* Co4Rh (#87), at 16 GPa: DFT-r2SCAN magnetic moment per atom 1.66 μB/atom
* MnPdP (#59), spins up-down-up-down: MS-PBEl magnetic moment per atom 0.00 μB/atom
* MnFe4Pt3Pd4 (#47): rMS-RPBEl (remark: not the ground state) magnetic moment per atom 1.61 μB/atom
* Mn3Ir (I4/mmm): DFT-PBEsol (remark: doubtful) magnetic moment per atom 0.32 μB/atom
* Mn4CuC2As (#187): DFT-r2SCAN magnetic moment per atom 1.25 μB/atom
* Heusler MnCo2Si, -1.2% biaxial strain in the (001) plane: PBEsol+SOC magnetic moment per atom 1.25 μB/atom [measured: unstrained MnCo2Si (L2_1 Heusler, Fm-3m): saturation moment per atom = 1.25 μB]
* Ir4Mn (#12), at 4 GPa: DFT-PBEsol magnetic moment per atom 0.00 μB/atom
* CsVCl3 (#194), +0.5% biaxial strain in the (0001) plane: DFT-HSE06 (remark: doubtful: the run may have ended in a false, metastable or unconverged electronic or spin state) magnetic moment per atom 0.50 μB/atom
* D019 Fe3Ga (P63/mmc), +1.5% biaxial strain in the (0001) plane: DFT-r2SCAN magnetic moment per atom 1.81 μB/atom
* Ni3In (P63/mmc), -1.6% uniaxial strain along [0001]: DFT-r2SCAN magnetic moment per atom 0.21 μB/atom
* CuMoO4 (#13): DFT-r2SCAN magnetic moment per atom 0.17 μB/atom
* IrCo (#221): DFT (LDA) (remark: not the ground state) magnetic moment per atom 0.64 μB/atom
* Ir2Co3PtAl2 (#47), -0.5% biaxial strain in the (001) plane: DFT-PBEsol magnetic moment per atom 0.59 μB/atom
* CuMn2Se4 (#227), spins up-up-down-down: DFT-r2SCAN magnetic moment per atom 0.00 μB/atom
* MnPd5As (P4/mmm), spins parallel: DFT (LDA) magnetic moment per atom 0.62 μB/atom
* Mn2CoZn (#216): PBEsol+SOC (remark: not the ground state) magnetic moment per atom 1.75 μB/atom